Simulation summary

crystal & method & remark & adsorption Gibbs free energy ΔG_ads(T, p) at T = 200 °C and p = 10 Pa, harmonic approximation [eV] & adsorption Gibbs free energy ΔG_ads(T, p) at T = 300 °C and p = 10 Pa, harmonic approximation [eV] & adsorption Gibbs free energy ΔG_ads(T, p) at T = 400 °C and p = 10 Pa, harmonic approximation [eV] \\
\hline
SiCl₂ on Si-terminated TaSi₂(101̄2) & RPBE//rev-vdW-DF2 & the same calculation in rev-vdW-DF2 missed its lab check on binding energies & -0.07 & 0.18 & 0.43 \\
CH4 adsorbed on Si-terminated MnP-type RhSi(011) (axes b < a < c) & optB88-vdW//rev-vdW-DF2 & the same calculation in rev-vdW-DF2 missed its lab check on binding energies & 0.61 & 0.77 & 0.92 \\
CF₃CHCHC(CF₃)O on Al-terminated θ-CuAl₂(001) & optB88-vdW//rev-vdW-DF2 & the same calculation in rev-vdW-DF2 missed its lab check on binding energies & -2.00 & -1.67 & -1.35 \\
TiF4 adsorbed on N/Ti-terminated TiN(100) & RPBE//rev-vdW-DF2 & the same calculation in rev-vdW-DF2 missed its lab check on binding energies & -0.26 & 0.02 & 0.29 \\